Calculated properties

compound	space group	case	theory	remark	log₁₀(N_vac/N_host) for a trapped O fraction of 0.5 at T = 100 °C	log₁₀(N_vac/N_host) for a trapped O fraction of 0.5 at T = 400 °C	log₁₀(N_vac/N_host) for a trapped O fraction of 0.5 at T = 800 °C
orthorhombic TiSi₂	Fddd	bound O–vacancy pair, with the vacancy on the Ti site,	RPBE on rescaled r²SCAN geometries	not checked against measurements	-21.4	-12.1	-7.7
Au	Fm-3m	O trapped at a vacancy	r²SCAN+rVV10 on rescaled r²SCAN geometries	not checked against measurements	-7.5	-4.6	-3.2
cubic Ni₃Si	Pm3̄m	bound O–vacancy pair, with the vacancy on the Ni site,	r²SCAN+rVV10 on rescaled r²SCAN geometries	not checked against measurements	-21.6	-12.4	-8.2
cubic AlMo₃	Pm3̄n	bound O–vacancy pair, with the vacancy on the Al site,	PBEsol on rescaled r²SCAN geometries	not checked against measurements	-24.8	-13.9	-8.8
cubic AlRh	Pm3̄m	bound O–vacancy pair, with the vacancy on the Al site,	RPBE on rescaled r²SCAN geometries	not checked against measurements	-3.8	-2.6	-2.1
hexagonal Pd₂Si	P6̄2m	bound O–vacancy pair, with the vacancy on the Pd site,, lowest-energy Pd site	r²SCAN+rVV10 on rescaled r²SCAN geometries	not checked against measurements; the whole cell distorts, so it may depend much on the cell's size	-16.0	-8.8	-5.4
cubic Rh	Fm3̄m	bound vacancy–oxygen pair	RPBE on rescaled r²SCAN geometries	not checked against measurements	-21.6	-12.4	-8.2